Formula	Symmetry	System	Method	Remark	Result
silver cobalt aluminum telluride AgCo₂AlTe₄	#121	-	DFT (PBEsol)	not the ground state; doubtful	minimum optical phonon frequency ω_min at the Γ point (imaginary modes negative) 35.49 cm-1
intermetallic HfScRu	#47	ε_[010] = +1.5%, uniaxial	DFT (PBEsol)	-	theoretical band-gap energy 0.00 eV
gallium tin oxide GaSnO₃	#162	-	r2SCAN+D3(BJ)	-	enthalpy of formation -1.79 eV per atom
intermetallic Au₇AgCuSn₃	#44	-	HISS	-	theoretical band-gap energy 0.00 eV
Ba6CdBiSb	P-6	-	HSE06 hybrid DFT	-	theoretical band-gap energy 0.00 eV
intermetallic Fe₇Sn	#139	-	r2SCAN meta-GGA	doubtful: it includes the strain energy of another functional's geometry	enthalpy of formation 0.07 eV per atom
GeSeTe	-	ultrathin sheet, biaxial in-plane strain ε = -1%	HSE06 hybrid DFT	-	theoretical band-gap energy 0.00 eV
Hf₃PtS₆Se₂	#12	-	rev-vdW-DF2	-	mean atomic volume 21.7 Å^3/atom
ZnGa3	P4/mmm	+1.5% uniaxial strain along [110], other dimensions held	WC	-	N(E) within ~0.2 eV of E_F 0.407 states/eV per atom; average band velocity magnitude at E_F 11.58 10⁵ m/s
intermetallic Pt₁₀NiPd	#12	-	DFT (PBEsol)	doubtful: the cells may differ in a second way, such as a distortion that only some of them made, so their differences needn't come from the stated change	total-energy difference E − E(ordered Cm) -34.53 meV atom⁻¹
cobalt platinum nickel silicide CoPtNi₂Si₄	#107	biaxial ε_∥ = -2.4%, (001) plane	HISS	-	N(E) within ~0.2 eV of E_F 0.167 states/eV per atom; strain energy per atom 15.96 meV atom⁻¹; direction-averaged in-plane stress σ_ip (positive for tension) -9.640 GPa
magnesium tungsten nitride Mg₃WN₄	#12	biaxial ε_∥ = -0.5%, (001) plane	HSE06 hybrid DFT	-	mean atomic volume 12.0 Å^3/atom
barium zirconium lead oxide BaZrPbO₅	#15	-	r2SCAN+rVV10	-	m_e* 0.40 m_0
C6H10N2O4	Ibam	-	CHGNet 0.3.0+D3(BJ) (machine-learned potential)	without LO-TO splitting	top zone-centre optical mode 2962 cm-1
niobium iron boride NbFe₂B₄	#71	-	SevenNet-0 (machine-learned potential)	-	enthalpy of formation -0.52 eV per atom
NiCu6	C2/m	-	DFT (PBEsol)	-	minimum optical phonon frequency ω_min at the Γ point (imaginary modes negative) 114.3 cm-1
CZTS (Cu₂ZnSnS₄)	#6	-	HSE06 hybrid DFT	-	theoretical band-gap energy 0.41 eV
Na2CaBr4	I4/mmm	-	LAK	-	enthalpy of formation -1.98 eV per atom
LaCo	P63/mmc	+1% biaxial strain in the (0001) plane	HLE17	-	theoretical band-gap energy 0.00 eV
Ru7Ga3	C2/m	-	DFT (PBEsol)	-	Debye temperature from elastic constants 373.5 K
C₈H₈N₂O₂	#15	pressure: 3 GPa	evGW0@PBEsol	-	theoretical smallest valence-to-conduction band gap at the same k-point 4.501 eV
Ta7In	Cmmm	at 6 GPa	BLYP	-	N(E) within ~0.2 eV of E_F 0.769 states/eV per atom
LaMnGe	P4/nmm	-2% uniaxial strain along [001]	HSE06 hybrid DFT	-	theoretical band-gap energy 0.00 eV
Ti2InGe	P4/mmm	-	DFT (PBEsol)	-	mean atomic volume 16.8 Å^3/atom
LiScRhSb	F-43m	-	SevenNet-0 (machine-learned potential)	-	Hill shear modulus 19.47 GPa; E_Hill 55.30 GPa; stiffness matrix element C11 122.4 GPa; stiffness matrix element C12 111.3 GPa; stiffness matrix element C44 41.92 GPa; Poisson's ratio (Hill) 0.420
hafnium molybdenum oxide HfMoO₅	#38	pressure: 2 GPa	r2SCAN meta-GGA	-	N(E) within ~0.2 eV of E_F 0.348 states/eV per atom
Cs2Pb2AsP	R3m	-	r2SCAN50	-	theoretical smallest valence-to-conduction band gap at the same k-point 2.238 eV
LiYbSe2	R-3m	on the lattice of LiYbS2	DFT (PBEsol)	-	stiffness matrix element C13 56.76 GPa; stiffness matrix element C33 125.8 GPa; stiffness matrix element C44 49.80 GPa; Poisson's ratio (Hill) 0.265; speed of sound (longitudinal, polycrystalline) 4.452 km/s; shear sound speed (polycrystalline) 2.516 km/s
hafnium vanadium oxide HfV₃O₆	#148	biaxial ε_∥ = -1.6%, (0001) plane	DFT (PBEsol)	-	mean atomic volume 11.5 Å^3/atom
scandium cobalt tin germanide Sc₂Co₄SnGe	#129	with the lattice vectors of Sc₂Ir₄SnGe	DFT (PBEsol)	-	incompressibility 78 GPa
Pd₆SbTe₂	#107	(001) plane strained biaxially by +1%, remaining dimensions unchanged	PBEsol+DMFT	-	highest long-lived on-site d-electron moment in the paramagnetic (PM) phase 0.023 μ_B; instantaneous d-shell moment (maximum over sites) 0.723 μ_B; quasiparticle mass enhancement factor m*/m_b 1.040
intermetallic BaIrGa₆	#123	-	r2SCAN meta-GGA	-	N(E) within ~0.2 eV of E_F 0.353 states/eV per atom